First-principles data

1. intermediate (IM) on the aqueous-phase pathway for Y–O bond breaking by HCl in the Y(OH)2(H2O)-OY(OH)2(H2O) cluster model of Y2O3, 3 further explicit waters, etchant at 1 mol/L, its parts already together, a path on which the metal first binds the new group; at this point: with the bond whole and a new group other than water on the metal: B3LYP-D4/C-PCM angle of the new bond relative to the bond to the leaving group 160 °